compound & system & theory & remark & preferred charge state for a Fermi level at the valence band top of amorphous InGaZnO4 [e] & stable charge q with the Fermi energy at the amorphous InGaZnO4 conduction-band edge [e] \\
\hline
O_i point defect near the interface of a-Al2O3 on a-InGaZnO4 & 4.1 Å into the amorphous InGaZnO4 from interface 2, bonded to 1 Ga + 1 O + 1 Zn at charge 0, bonded to 1 Al + 2 In + 1 Zn at charge -2 & HISS & one site in one model; shallow levels aren't counted; includes a wider rearrangement of the stack; its depth differs with its charge & 0.00 & -2 \\
C_O accompanied by added F near the interface of an a-SiO2 layer on a-InGaZnO4 (model #2) & depth in a-InGaZnO4 = 3.7 Å, relative to interface 1 & HISS & one site in one model; shallow levels aren't counted; includes a wider rearrangement of the stack & 5 & 3 \\